Simulation summary

Compound  Symmetry  System  Functional  Remark  Solute–vacancy binding energy (positive = attractive) [eV]
WSi2 (tungsten disilicide)  I4/mmm  ruthenium diffusion via vacancies, replacing tungsten, with a tungsten-site vacancy as its partner  PBEsol on r2SCAN geometries  not checked against measurements; may not be converged with the cell's size  0.23